| compound | symmetry | system | theory | substitution energy [eV] |
|---|---|---|---|---|
| platinous sulfide (PtS) | P4$_{2}$/mmc | In$_{\mathrm{Pt}}$ center, on 1 of 16 sublattice sites | PET-OMat-S (machine-learned potential) | -0.14 |